Calculated properties

AsGaIn2PSb in P1, No. 1 was studied in PET-OMAD-S (machine-learned potential), where its volume equals 27.2 Å³ per atom.